Computed values

Calculations on Be on a lattice site next to a vacancy (BeC–VC) in cubic diamond (C) (charge -3, spin 1/2, about Cs symmetry, nucleus: C with 4 C at 1.54 to 1.55 Å, 2.47 Å from the atom with the most spin, mean of 4 alike) with HSE06 hybrid DFT yield a ¹³C hyperfine A-tensor eigenvalue closest to zero of 15.5 MHz, an intermediate-magnitude principal value of the ¹³C hyperfine tensor of 15.6 MHz, a principal ¹³C hyperfine coupling constant of largest magnitude of 23.0 MHz and a core-polarization contribution to the ¹³C isotropic hyperfine coupling constant of -2.30 MHz.
With harmonic transition-state theory on rev-vdW-DF2, we obtain for the reaction Ti(N(CH3)2)2Cl2* + SiI3* → Ti(N(CH3)2)2Cl* + SiClI3* on Si/Ti-terminated C54-TiSi2(131) (axes a < b < c) (remark: this method missed its lab check on barriers; close to its periodic image, so may depend on the cell's size; the barrier may be far too high, as the top wasn't joined to the reactant; no saddle, as the path falls straight to the products; a reactant or product has no intact minimum) a base-10 logarithm of the per-site forward rate constant in s⁻¹ at 200 °C and unit coverages of -1.8, a base-10 logarithm of the per-site forward rate constant in s⁻¹ at 300 °C and unit coverages of 0.9 and a base-10 logarithm of the per-site forward rate constant in s⁻¹ at 400 °C and unit coverages of 2.7.
With RPBE//rev-vdW-DF2, we obtain for dissociation of adsorbed H₂ into 2 adsorbed H on Ir(211) precovered with 2.2 hexafluoroacetylacetonate per nm² (1.82 nm² cell, hfac: hexafluoroacetylacetonate) (remark: any barrier to entering the layer is left out; the saddle is mainly another motion than the bond's breaking) an ETS − E(gas-phase reactant) of 0.25 eV.
With r2SCAN+rVV10, we obtain for NF₃ adsorbate on the clean (100) surface of copper (coverage 0.99 per nm², reacted: split into NF (on Cu) and 2 × F (on Cu), 2 F-N bonds opened) (remark: this method missed its lab check; other products may be lower) an energy change on reactive adsorption of the gas-phase molecule (negative if exothermic) of -5.78 eV.
Calculations on an O atom (bonded to 2 In and 1 Ga at 1.95 to 2.13 Å) in amorphous In-Ga oxide (In:Ga = 2:1) (defect-free, quenched sample 7) with LAK on r2SCAN geometries (remark: such values missed their lab check; a learned potential made the glass) yield an electric quadrupole coupling constant C_Q of the O-17 nucleus of 4.29 MHz.
With B3LYP-D4/C-PCM, we obtain for the third transition state in the aqueous cleavage of the Si-O bond of Si(OSiH3)2Cl-OSiH3 (a cluster model of SiO2) by water (helped by H3PO4) (3 further explicit waters, etchant at 1 mol/L, associative path; at this point: Si-O breaks) a Si–O(leaving group) distance of 2.296 Å and an absolute value of the imaginary frequency of 126 cm-1.
Calculations on an N atom (in H8NSi3; bonded to 3 Si) of reacted trisilylamine (split into ClH8NSi3 (with Cl from the slab, with no bond to the surface) and H (on Ge)) on dimerized (100) surface of Si₀.₅Ge₀.₅ with (2×1) periodicity and one chlorine atom adsorbed on each dimer atom (adsorbed at a surface density of 0.82 × 10¹⁴ per cm²) with r2SCAN ΔSCF on r2SCAN+rVV10 geometries (remark: its lab check passed, but had no case like this; one random arrangement of the alloy; other products may be lower) yield a N 1s core ionization energy (relative to the vacuum level of the surface with no adsorbate, calibrated using one experimental peak) of 403.24 eV.
With LAK on r2SCAN geometries, we obtain for an O atom (bonded to 1 In and 2 Zn; 2.08 Å from the defect) at an O vacancy (charge 0; the missing O was bonded to 2 In and 1 Zn; nearest metals In at 1.5 Å, In at 1.9 Å, Zn at 2.1 Å, Zn at 3.6 Å and In at 3.6 Å) in amorphous In-Zn oxide (In:Zn = 2:1) (remark: such values missed their lab check; a learned potential made the glass; includes a lasting rearrangement of the glass) an electric quadrupole coupling constant C_Q of the O-17 nucleus of 4.32 MHz.
Calculations on C on B's site next to C on B's site in BN (F-43m) (charge +1, spin 1/2, about Cs symmetry, nucleus: N with 1 C at 1.42 Å and 2 B at 1.53 Å, 2.09 Å from the atom with the most spin) with HSE06 hybrid DFT (remark: the sign means little, as η is near 1) yield a ¹⁴N nuclear quadrupole coupling constant of 3.46 MHz and a η of 0.96.
Calculations on a surface O atom (bonded to H and Zn, and to Hf of the adsorbate; donating an H bond to O; 0.5 Å above the adsorbate-free surface's top heavy atom; one of 2 alike) beside intact adsorbed Hf(NMe2)4 on hydroxylated wurtzite ZnO(0001), with 5.6 bridging OH per nm² (coverage 0.92 per nm²) with r2SCAN ΔSCF on r2SCAN+rVV10 geometries (remark: its lab check passed, but had no case like this; the slab has an unscreened polarization field; the slab's own field lowers the top's lines by roughly 0.2 eV against the substrate's; a bond of the surface opens) yield an O 1s core ionization energy (relative to the vacuum level of the surface with no adsorbate, calibrated using one experimental peak) of 533.98 eV, a binding energy offset of the oxygen 1s photoemission peak from the substrate's own peak of 0.71 eV and an initial-state term of ΔEB(O 1s) relative to the substrate line of -0.19 eV.
Calculations on the intermediate in the aqueous cleavage of the Zr-N bond of ZrF3-NH2 (a cluster model of the oxidised surface of a nitride of Zr) by HF with H3O⁺ (3 further explicit waters, etchant at 1 mol/L, its parts already together, a path on which the metal first binds the new group; at this point: with the bond whole and a new group other than water on the metal) with B3LYP-D4/C-PCM yield a Zr–N(leaving group) distance of 2.358 Å, a new Zr–O bond length of 2.241 Å and a new bond–leaving group bond angle of 85 °.
With r2SCAN with a full core hole, we obtain for an O atom (neighbours Ga at 1.87 Å (which has 4 O), Ga at 1.93 Å (4 O), Ga at 1.95 Å (5 O); 2.26 Å from the defect) at an O vacancy (charge 0; the missing O was bonded to 1 In and 2 Ga; nearest metals Ga at 1.6 Å, Ga at 2.1 Å, In at 2.2 Å, Ga at 3.0 Å and Ga at 3.3 Å) in amorphous indium gallium oxide with an atomic In:Ga ratio of 1:5 (remark: such values missed their lab check; a learned potential made the glass) a shift in the O K-edge absorption threshold with respect to the same atom without the defect of -0.16 eV and an O K-edge NEXAFS centroid shift referenced to the same atom without the defect of 0.32 eV.
Calculations on a free-standing (100) film of 8 cation layers cut from polar orthorhombic (Pmn21) HfO2 (indexed on a 3.4 × 5.1 × 3.8 Å cell, with 2 H2O taken up on each face per 39 Å² cell) with PBEsol on r2SCAN+rVV10 geometries (remark: the same calculation in r2SCAN+rVV10 missed its lab check) yield a specific surface energy (mean of both faces, relative to the crystal and free H2O at 0 K) of 0.3 J/m2 and an average adsorption energy E_ads per H₂O molecule, referenced to the clean slab (negative if favourable) of -1.888 eV.
With PBEsol ΔSCF on r2SCAN+rVV10 geometries, we obtain for a surface Mg atom (bonded to 5 O, and to N of the adsorbate; 0.1 Å above the adsorbate-free surface's top heavy atom; one of 2 alike) beside intact adsorbed SiH2(NEt2)2 on clean MgO(100) slab (adsorbed at a surface density of 0.57 × 10¹⁴ per cm²) (remark: its lab check passed, but had no case like this; its calibration, in a metal, may not carry over) a Mg 2p3/2 core ionization energy (relative to the vacuum level of the surface with no adsorbate, calibrated using one experimental peak) of 53.56 eV.
Calculations on an adatom of Ni on the S face of free-standing Janus 2H-WSSe monolayer with r2SCAN+rVV10 (remark: such values missed their lab check) yield a (+/0) charge transition level above the VBM of 0.04 eV, a (+/0) charge transition level below the CBM of 1.81 eV and an absolute (+1/0) transition level (vacuum level = 0) of -5.63 eV.
Calculations on an adsorbed layer of NH on Al-terminated Ni₂Al₃(101̄1) (slab area 1.21 × 10⁻¹⁴ cm² per cell) with RPBE//rev-vdW-DF2 (remark: not checked against measurements; the surface itself rearranges) yield an adsorbate formation energy averaged over the layer, 6.6 nm⁻², with chemical potentials set by NH₃(g) and H₂(g) of -0.72 eV, an adsorbate formation energy averaged over the layer, 8.3 nm⁻², with chemical potentials set by NH₃(g) and H₂(g) of -0.61 eV, an adsorbate formation energy averaged over the layer, 10.8 nm⁻², with chemical potentials set by NH₃(g) and H₂(g) of -0.52 eV, an adsorbate formation energy averaged over the layer, 12.4 nm⁻², with chemical potentials set by NH₃(g) and H₂(g) of -0.38 eV and an adsorbate formation energy averaged over the layer, 13.2 nm⁻², with chemical potentials set by NH₃(g) and H₂(g) of -0.23 eV.
Calculations on an O atom (neighbours Zn at 1.96 Å (which has 4 O), Zn at 2.00 Å (4 O), Zn at 2.12 Å (4 O), In at 2.24 Å (6 O)) in amorphous indium zinc oxide with an atomic In:Zn ratio of 1:5 (non-defective cell, melt-quench realization 6, spectrum broadened by 1 eV, photon energies calibrated using the experimental ZnO peak) with r2SCAN with half a core hole (remark: not checked against measurements; a learned potential made the glass) yield a cross section at the 1st of 2 maxima in the O K-edge NEXAFS spectrum of 0.86 Mb and a σ_peak (O K-edge, 2nd of 2 peaks) of 1.15 Mb.
Calculations on a surface Mo atom (bonded to H and 10 Mo, and to Si of the adsorbate; level with the adsorbate-free surface's top heavy atom; one of 2 alike) beside reacted SiH3 (split into SiH (on Mo) and 2 × H (on Mo)) on bare Mo(110) (coverage 0.89 per nm²) with r2SCAN on r2SCAN+rVV10 geometries (remark: other products may be lower) yield a ground-state QTAIM charge of Mo of 0.15 e, a net Bader charge of the core-ionized molybdenum atom, core-hole charge included of -0.33 e and a peak-to-peak variation of the initial-state molybdenum 3d5/2 shift among like atoms of 0.23 eV.
With r2SCAN meta-GGA, we obtain for an O atom (bonded to 3 In and 1 Ga; 2.85 Å from the defect) at an O vacancy holding one H (charge -1; as H on metal; the missing O was bonded to 2 In and 2 Ga; nearest metals In at 1.6 Å, In at 2.1 Å, Ga at 2.2 Å, Ga at 2.3 Å and Zn at 3.4 Å) in In-Ga-Zn oxide (amorphous, 2:3:1 metal atomic ratio) (remark: not checked against measurements; a learned potential made the glass; metals trap two of the electrons, and in HSE06 such forms are almost never as stable as charge +1; without the cell's charged background, about 0.2 eV higher per unit of positive charge; with the core hole its sign may differ) an O 1s XPS binding energy shift (initial-state approximation) referenced to the mean of all O sites in the defect-free film of -0.26 eV and an O 1s binding energy shift in the initial-state approximation, relative to the same atom without the defect of -0.11 eV.
With r2SCAN with a full core hole, we obtain for an O atom (neighbours Ga at 1.93 Å (which has 4 O), Ga at 1.94 Å (4 O), In at 2.33 Å (5 O), In at 2.41 Å (5 O); 2.8 Å from the defect) at an O vacancy (charge +2; the missing O was bonded to 3 Ga; nearest metals Ga at 1.7 Å, Ga at 2.3 Å, Ga at 2.3 Å, Ga at 3.4 Å and Ga at 3.6 Å) in In-Ga-Zn oxide (amorphous, 1:4:1 metal atomic ratio) (broadened by 1 eV, energy scale aligned to the experimental peak of ZnO) (remark: not checked against measurements; a learned potential made the glass) a cross section at the 1st of 3 maxima in the O K-edge NEXAFS spectrum of 1.46 Mb, a σ_peak (O K-edge, 2nd of 3 peaks) of 0.64 Mb and an O K-edge XANES intensity at the top of peak 3 of 3 (as a cross section) of 0.37 Mb.
With ωB97X-D3(BJ), we obtain for the gas-phase protolysis TiCpCl3 + HI → TiCpCl2I + HCl a singlet TS entropy relative to isolated reactants (T = 298 K, p = 1 bar) of -164.0 J/(mol K) and a change in zero-point energy on going from the free reactants to the singlet transition state of -1.6 kJ/mol.
Calculations on gaseous IrOI (name: iodooxoiridium) with binary-encounter-Bethe (BEB) theory on G0W0 levels//ωB97X-D3(BJ) (remark: not checked against measurements; a ground state's spin is unsure; spin-contaminated) yield a total electron-impact ionization cross section at 10 eV of 0.116 Å², a total electron-impact ionization cross section at 12 eV of 1.04 Å², a total electron-impact ionization cross section at 15 eV of 2.94 Å², a total electron-impact ionization cross section at 20 eV of 5.89 Å², a total electron-impact ionization cross section at 30 eV of 9.57 Å² and a total electron-impact ionization cross section at 50 eV of 12.3 Å².
With PBEsol ΔSCF on r2SCAN+rVV10 geometries, we obtain for a C atom (bonded to 3 H and N; one of 2 alike) of intact adsorbed HNMe2 on hydroxylated anatase TiO2(001), with 4.7 terminal OH per nm² (coverage 0.78 per nm²) (remark: the real surface's full reconstruction is left out; at best metastable, as a reacted form is lower) a C 1s core ionization energy (relative to the vacuum level of the surface with no adsorbate, calibrated using one experimental peak) of 291.14 eV.
Calculations on [Co(C₃H₄N₂)(H₂O)₅]³⁺(aq) ⇌ [Co(C₃H₄N₂)(OH)(H₂O)₄]²⁺(aq) + H⁺(aq) (ligand, in any protonation state: imidazole) with r2SCAN-D4/SMD//B3LYP-D4 with no outer waters and a literature proton hydration energy (remark: the same calculation in ωB97M-V/SMD missed its lab check; the method's mean absolute error on like measurements is 4.0 log units; a species may have a lower form) yield a pKa value at 25 °C of -5.1.
Calculations on Ni3Sn4 (C2/m) (Ni3Sn4-type structure, axes b < c < a, β = 105°, in tension along [100], other stresses relaxed) with RPBE yield a true axial stress σt under 1% tensile strain of 1.17 GPa, a true axial stress σt under 2.5% tensile strain of 2.76 GPa, a true axial stress σt under 5% tensile strain of 5.15 GPa, a true axial stress σt under 7.5% tensile strain of 7.22 GPa, a true axial stress σt under 10% tensile strain of 8.72 GPa and a true axial stress σt under 11.2% tensile strain of 9.07 GPa.
With a mean-field microkinetic model on r2SCAN+rVV10//rev-vdW-DF2 (worse than guessing on published processes), we obtain for a thermal MoI₄–H₂–NH₃ ABC ALD cycle for Mo₂N on the Mo/N-terminated (001) face of β-Mo₂N (doses: 10 Pa for 2 s then 100 Pa for 10 s then 100 Pa for 10 s, with 5 s purges) (remark: this model missed its lab check; the model lacks some of a nitride's states, so a lack of growth may be false; growth from the precursor alone may be false; saturation is unsure, as dense layers rebuild the surface; no growth of Mo2N; that may be false, as this functional puts deposition too far uphill) a net per-cycle Mo growth at 100 °C of 0.00 atoms/nm², a net per-cycle N growth at 100 °C of 0.00 atoms/nm², a net per-cycle Mo growth at 200 °C of 0.00 atoms/nm² and a net per-cycle N growth at 200 °C of 0.00 atoms/nm².
With DFT (PBEsol), we obtain for a single F adatom on monolayer 1T-ZrS2 (remark: the same calculation in r2SCAN+rVV10 missed its lab check on barriers) an Ed (hopping, easiest direction) of 0.698 eV.
With r2SCAN meta-GGA, we obtain for a C dopant on an O site next to a Ca dopant on a Ga site (CO–CaGa) in beta-Ga₂O₃ (C2/m) (most favourable atomic arrangement for each defect charge) (remark: the pair may not be bound; not checked against measurements) a relaxation volume in charge state -2 with the Fermi level at the valence band maximum of 22.2 Å^3 and a V_rel (q = -2, EF = CBM) of 7.8 Å^3.
With DFT (PBEsol), we obtain for antipolar o-HfO₂ (Pbca) with 6.25% In cation substitution compensated by 1.56% vacancies on the O sublattice (coherent with the (111) plane of the polar phase at 0% biaxial strain, in its own most stable orientation, one SQS supercell (Hf₃₀In₂O₆₃)) (remark: not checked against measurements) a pseudocubic short-axis length of 5.014 Å, a middle pseudocubic lattice parameter of 5.046 Å and a pseudocubic long-axis length of 5.227 Å.
With HISS + transition-state theory with a kT/h prefactor, we obtain for an ordinary Si–O bond near the interface between the SiO₂ film and Si₀.₅Ge₀.₅(001) strained to match Si (0.8 Å into the amorphous SiO2 from interface 1, total charge 0, reaction: Si-O + H2 → Si-H + H-O) (remark: one path at one site in one model; not checked against measurements) a base-10 logarithm of the zero-point-corrected forward rate in s⁻¹ at 125 °C of -28.6, a base-10 logarithm of the zero-point-corrected forward rate in s⁻¹ at 400 °C of -11.4, a log10 of the reverse-reaction rate per second with zero-point vibrational energy correction, 125 °C of 4.2 and a log10 of the reverse-reaction rate per second with zero-point vibrational energy correction, 400 °C of 8.0.
Calculations on the reaction Si-O + CH3OH → Si-OCH3 + H-O of one molecule with one Si-O bond in amorphous SiO2 with one OH group to six Si (modelled as Si36O75H6) (at one 1.63 Å bond picked for a low transition state, with the attacked Si bonded to 4 O, and the leaving O to 2 Si at an angle of 136° to the bond) with PBE0-D3(BJ) on r2SCAN+rVV10 geometries (remark: the glass is a bond-switching model) yield a calculated electronic gap of the cell at k = 0 before the gas molecule enters of 8.26 eV, a calculated HOMO–LUMO gap of the reactant-complex cell at Γ of 7.89 eV, a calculated Eg(Γ) at the transition state of 8.07 eV and a calculated supercell band gap at Γ in the product state of 7.35 eV.
With HSE06 hybrid DFT, we obtain for tetragonal (P42/nmc) ZrO2 with Pr on 12.5% of the cation sites and compensating vacancies on 3.12% of the O sites (stress-free, one quasi-random Zr28Pr4O62 cell) (remark: not checked against measurements) a pseudocubic short-axis length of 5.146 Å, a middle pseudocubic lattice parameter of 5.149 Å and a pseudocubic long-axis length of 5.196 Å.